DFT results

crystal	space group	case	functional	remark	average electron effective mass [m_0]	measured
LaAlO3	Imma	+3.6% biaxial strain in the (001) plane, other dimensions held	r²SCAN	-	0.70	-
cubic N₄Si₃	-	+1.5% biaxial strain in the (001) plane	DFT-LDA	-	0.38	N4Si3 (amorphous): electron mass 0.5 m_e (film, approximate value)
BaSrZr2O6	Amm2	+2% biaxial strain in the (001) plane	GGA-PBEsol	-	0.50	-
tetragonal K₂O₆SbTa	P4/mmm, no. 123	+3% uniaxial strain along [110]	GGA-PBEsol	-	0.22	-
orthorhombic O₂Sn	Fddd, no. 70	-	PBE+D3	-	0.37	O2Sn (P42/mnm): electron mass 0.3 m_e (density-of-states)
yavapaiite-type BaO₈P₂Sn	-	+2.4% uniaxial strain along [001], other dimensions held	DFT-LDA	-	0.63	-
zinc-blende GaP	-	+2.4% biaxial strain in the (001) plane	GLLB-SC	-	0.32	unstrained GaP (F-43m): electron mass 0.35 m_e (298 K)
MgZnSn2O6	R3	+0.75% biaxial strain in the (0001) plane	r²SCAN+D3(BJ)	-	0.26	-
monoclinic BCaNaO₃	C2/c, no. 15	-	GGA-PBEsol	-	0.52	-
trigonal CuFNSc	P3m1, no. 156	-	r²SCAN	-	0.57	-
ScPb2NbO6	Pmm2	-1.6% uniaxial strain along [010]	r²SCAN	doubtful	0.94	-
In3AlO6	R3	+5.4% shear strain between [1-100] and [0001]	GGA-PBE	-	0.19	-
trigonal SSeSnZn	P3m1, no. 156	-	r²SCAN	-	0.43	-
trigonal Cd₄Pb₂S₅Se	P3m1, no. 156	-	GGA-PBEsol	doubtful	0.79	-
rhombohedral In₃O₁₂Sc₂Y₃	R3, no. 146	-	GGA-PBEsol	-	0.39	-
trigonal N₂PbSi	P3m1, no. 156	+1% biaxial strain in the (0001) plane, other dimensions held	PBE+D3(BJ)	doubtful	0.60	-